DFT results

## TaFeAgO6 in P312, #149
r²SCAN results
total magnetic moment per atom: 0.25 μ_B/atom

## V4CdO10 in C2/m, #12
r²SCAN results
total magnetic moment per atom: 0.13 μ_B/atom

## NaLi2MoO4 in P-421m, #113
LAK results
total magnetic moment per atom: 0.12 μ_B/atom

## CrO (chromium monoxide) in P42/mmc, #131
GGA-PBEsol results
total magnetic moment per atom: 0.00 μ_B/atom

## FePbTeO6 in P-31c, #163
HSE results
total magnetic moment per atom: 0.22 μ_B/atom

## Sr3NbFe2S9 in P-3m1, #164
HSE results
total magnetic moment per atom: 0.67 μ_B/atom

## Gd2Ni2In in P4/mbm, #127
HSE results
total magnetic moment per atom: 2.87 μ_B/atom

## GdCr4C4 in I4/m
vdW-DF2 results
remark: doubtful
total magnetic moment per atom: 0.72 μ_B/atom

## Mn4Co8Sn3Si in R-3m, on the lattice of Mn4Co8Ge3Si
GGA-PBEsol results
total magnetic moment per atom: 1.25 μ_B/atom

## V2Sn3Se10 in P-3m1, #164, at p = 4 GPa
HLE17 results
remark: doubtful: the run may have ended in a false, metastable or unconverged electronic or spin state
total magnetic moment per atom: 0.15 μ_B/atom

## MgMnSe2 in P4/mmm, #123, at p = 5 GPa
LDA results
remark: not the ground state
total magnetic moment per atom: 1.01 μ_B/atom

## ErLi2Au3 in P4/mmm, #123
MS-B86bl results
remark: not the ground state; doubtful: the cell isn't fully relaxed
total magnetic moment per atom: 0.43 μ_B/atom